First-principles data

Task: estimate the r2SCAN result for HgZnSn2Sb4 (space group No. 82) (under +3% shear between [110] and [001]) (remark: without LO-TO splitting).
Answer: top zone-centre optical mode 188 cm-1

Q: What does GFN1-xTB (tight binding) give for SiGe7 (space group No. 115) (at a pressure of 2 GPa) (remark: without LO-TO splitting)?
A: The top zone-centre optical mode is 330 cm-1.

Task: estimate the PBEsol result for Ba2MgAu (space group No. 156) (remark: without LO-TO splitting).
Answer: top zone-centre optical mode 208 cm-1

Q: What does HSE06 give for Ba2TcH7 (space group No. 8) (remark: without LO-TO splitting)?
A: The top zone-centre optical mode is 1951 cm-1.

Q: What does r2SCAN give for KRuF6 (space group P312) (remark: without LO-TO splitting)?
A: The top zone-centre optical mode is 656 cm-1.

Task: estimate the r2SCAN+D3(BJ) result for InBiS3 (space group C2/m) (remark: without LO-TO splitting).
Answer: top zone-centre optical mode 312 cm-1

Q: What does PBEsol give for Cd4MgS4Se (space group R3m) (+2.4% biaxial strain in the (11-20) plane, other dimensions held) (remark: without LO-TO splitting)?
A: The top zone-centre optical mode is 336 cm-1.

Q: What does rigid-ion Morse (force field) give for ilmenite-type ZnSnO3 (space group No. 148) (remark: without LO-TO splitting)?
A: The top zone-centre optical mode is 756 cm-1.

Task: estimate the r2SCAN result for CsMgZnBO3Br2 (space group No. 146) (remark: without LO-TO splitting).
Answer: top zone-centre optical mode 1256 cm-1

Q: What does PBEsol give for Mg4PdAl (space group I422) (remark: without LO-TO splitting)?
A: The top zone-centre optical mode is 331 cm-1.

Q: What does HSE06 give for TaRu3 (space group No. 194) (remark: without LO-TO splitting)?
A: The top zone-centre optical mode is 241 cm-1.

Q: What does HSE06 give for RePd2 (space group No. 63) (in the ReNi2 lattice) (remark: without LO-TO splitting)?
A: The top zone-centre optical mode is 368 cm-1.

Task: estimate the PET-OMAD-S+D3(BJ) (machine-learned potential) result for BaSrCdAs2 (space group No. 36) (remark: without LO-TO splitting).
Answer: top zone-centre optical mode 187 cm-1

Q: What does PBEsol give for BaCuAlSi2 (space group No. 119) (ε_[001] = -0.8%, uniaxial) (remark: without LO-TO splitting)?
A: The top zone-centre optical mode is 367 cm-1.

Task: estimate the PBEsol result for WTiC2 (space group No. 174) (remark: without LO-TO splitting).
Answer: top zone-centre optical mode 846 cm-1

Q: What does r2SCAN give for M'-YTaO4 (biaxially strained by +2% in the (100) plane, cell otherwise fixed) (remark: without LO-TO splitting)?
A: The top zone-centre optical mode is 800 cm-1.
Experimentally, unstrained YTaO4 (M' (modified monoclinic), P2/c) has a highest zone-centre phonon of 818 cm⁻¹ (powder, Raman-active modes only, Raman spectroscopy).